{"formula": "CaPbCl2I2", "sg": "P-1", "xc": "DD-PBE0", "calculated smallest valence-to-conduction band gap at the same k-point [eV]": 4.808}
{"formula": "Cd2BeS2Te", "sg": "I-4m2", "xc": "DFT-r2SCAN", "harmonic mean of the directional hole effective masses [m₀]": 0.480}
{"formula": "rhombohedral Sr2AsCl", "sg": "R-3m, no. 166", "xc": "DFT-HSE06", "calculated Eg [eV]": 2.04}
{"formula": "rhombohedral Sc3S2", "sg": "R-3m, no. 166", "case": "uniaxial [0001] strain of +2.4%", "xc": "DFT-r2SCAN", "room-temperature resistivity [micro-ohm cm]": 87.1}
{"formula": "cubic MgYRhCu", "sg": "F-43m, no. 216", "xc": "DFT-PBEsol", "cell volume per atom [Å3/atom]": 17.5}
{"formula": "Na2Mg2PAs", "sg": "P4mm", "xc": "DFT (LDA)", "electron effective mass [m₀]": 0.14}
{"formula": "rhombohedral MgCd5Te6", "sg": "R3, no. 146", "xc": "DFT-PBEsol", "remark": "without LO-TO splitting", "highest phonon wavenumber at q = 0 (without LO–TO splitting) [cm-1]": 241}
{"formula": "monoclinic ordered Zr0.5Ti0.5Se2", "sg": "C2/m, no. 12", "xc": "rVV10", "electronic density of states near the Fermi level (within about 0.2 eV) [states/eV per atom]": 0.201}
{"formula": "monoclinic RbKCaPbO4", "sg": "P2/m, no. 10", "xc": "DFT-PBEsol", "longitudinal wave velocity of the polycrystalline aggregate [km s⁻¹]": 4.768, "polycrystalline transverse sound velocity [km s⁻¹]": 2.682, "Debye temperature from elastic wave velocities [K]": 350.9}
{"formula": "monoclinic Cu2HgSiS4", "sg": "Pc, no. 7", "xc": "DFT-PBEsol", "bulk modulus B [GPa]": 82}
{"formula": "NbPtAl2", "sg": "P4/mmm", "case": "-0.75% uniaxial strain along [001]", "xc": "SCAN", "remark": "doubtful: it relaxed to a cell whose proportions differ from the given one's by over 8%", "electronic density of states near the Fermi level (within about 0.2 eV) [states/eV per atom]": 0.405, "average Fermi velocity [10⁵ m/s]": 5.762, "E_strained − E_unstrained [meV per atom]": 0.377, "σ_uniaxial (tensile > 0) [GPa]": -1.017}
{"formula": "rhombohedral Sc2ZnSnO6", "sg": "R3, no. 146", "xc": "DD-r2SCANH", "calculated Eg [eV]": 5.84}
{"formula": "Zr3Pd4As4", "sg": "I-42m", "xc": "DFT-HSE06", "min. optical phonon freq. at Γ (imag. as negative) [cm-1]": 89.69}
{"formula": "monoclinic ordered PbGe0.5Si0.5S4", "sg": "C2/m, no. 12", "xc": "DFT-r2SCAN", "min. optical phonon freq. at Γ (imag. as negative) [cm-1]": -60.87}
{"formula": "orthorhombic Sc3GeSe2", "sg": "Immm, no. 71", "xc": "DFT (LDA)", "cell volume per atom [Å3/atom]": 19.3}
{"formula": "Sn2AsS", "sg": "R-3m", "case": "-3.6% uniaxial strain along [11-20]", "xc": "HISS", "remark": "doubtful", "E_strained − E_unstrained [meV per atom]": 4.317}